Simulation summary

orthorhombic Sc3GaO [Cmcm, no. 63], (110) surface plane, 9.5 Å thick
functional: HSE06
electron work function: 3.03 eV

Rb2CrCl4 [I4/mmm], (100) surface, 9.9 Å film
functional: PBEsol
electron work function: 3.16 eV

tetragonal SrRhSn [P4/nmm, no. 129], (100) surface plane, 11.2 Å thick
functional: PBEsol
electron work function: 3.14 eV

La2AlSi, slab cut parallel to the (110) plane, thickness t ≈ 10 Å (ordered-cell indices)
functional: AM05
electron work function: 2.19 eV